Calculated properties

trigonal Au2Li (space group P-3m1, no. 164), +3.6% biaxial strain in the (0001) plane, other dimensions held by DFT (PBEsol) (remark: doubtful) → elastic strain energy 36.89 meV/atom
chalcopyrite zinc germanium arsenide (space group I-42d, no. 122), -3% uniaxial strain along [001] by PBE+D3(BJ) → elastic strain energy 4.286 meV/atom, tension-positive uniaxial stress -1.947 GPa